{"formula": "bare m-ZrO2(001) surface", "case": "surface Zr atom (bonded to 4 O, and to Cl of the adsorbate; 0.5 Å below the adsorbate-free surface's top heavy atom) beside reacted MoO2Cl2 (split into ClMoO2 (on O and Zr) and Cl (on Zr)), adsorbed at an areal density of 0.93/nm²", "xc": "HSE06 ΔSCF on r2SCAN+rVV10 geometries", "remark": "its lab check passed, but had no case like this; the surface is metastable, as it has a lower form; other products may be lower; less sure for a transition metal in a compound", "E_B(Zr 3d5/2) − E_B(substrate Zr 3d5/2) [eV]": 0.11}